{"compound": "MgP2H4", "space_group": "No. 115", "method": "derived from G0W0 with the Bethe-Salpeter equation (from r2SCAN)", "theoretical mismatch between the optical gap and 4.4 eV [eV]": 0.24}
{"compound": "CaHBr", "space_group": "P4/nmm", "method": "derived from G0W0 with the Bethe-Salpeter equation (from r2SCAN)", "theoretical mismatch between the optical gap and 4.4 eV [eV]": 1.72}
{"compound": "YHBr2", "space_group": "No. 194", "method": "derived from G0W0 with the Bethe-Salpeter equation (from r2SCAN)", "theoretical mismatch between the optical gap and 4.4 eV [eV]": 0.63}
{"compound": "Na3Mg2PBr4", "space_group": "No. 166", "method": "derived from G0W0 with the Bethe-Salpeter equation (from r2SCAN)", "theoretical mismatch between the optical gap and 4.4 eV [eV]": 0.68}
{"compound": "ScHCl2", "space_group": "P63/mmc", "method": "derived from G0W0 with the Bethe-Salpeter equation (from r2SCAN)", "theoretical mismatch between the optical gap and 4.4 eV [eV]": 0.02}
{"compound": "Y(BH4)Br2", "space_group": "No. 44", "method": "derived from G0W0 with the Bethe-Salpeter equation (from r2SCAN)", "theoretical mismatch between the optical gap and 4.4 eV [eV]": 0.49}
{"compound": "beta-ZrNCl", "method": "derived from G0W0 with the Bethe-Salpeter equation (from r2SCAN)", "theoretical mismatch between the optical gap and 4.4 eV [eV]": 1.87}
{"compound": "zincblende MgSe", "method": "derived from G0W0 with the Bethe-Salpeter equation (from r2SCAN)", "theoretical mismatch between the optical gap and 4.4 eV [eV]": 0.05}
{"compound": "ScHBr2", "space_group": "No. 194", "method": "derived from G0W0 with the Bethe-Salpeter equation (from r2SCAN)", "theoretical mismatch between the optical gap and 4.4 eV [eV]": 0.55}
{"compound": "MgPH2Br", "space_group": "No. 25", "method": "derived from G0W0 with the Bethe-Salpeter equation (from r2SCAN)", "theoretical mismatch between the optical gap and 4.4 eV [eV]": 0.19}